PBE0@PBE predicts that a 2D sheet of BiSbSeTe2 (R3m, No. 160) (2 layers thick) has a calculated band gap of 1.1 eV.